DFT results

With DFT-r2SCAN, we obtain for the (102) surface of In3GaP4 (space group I-42m) a ΔE_ads of undissociated CH4 at the r²SCAN level of -0.11 eV.